1. h-BN on monolayer WSe2, B atom (bonded to 3 N at 1.44 Å; 5.1 Å into the h-BN from the interface) in a stack: HSE06 on HSE06+D3(BJ) geometries (remark: one small model of the interface) intrinsic-atomic-orbital (IAO) charge of B (ground state) 0.46 e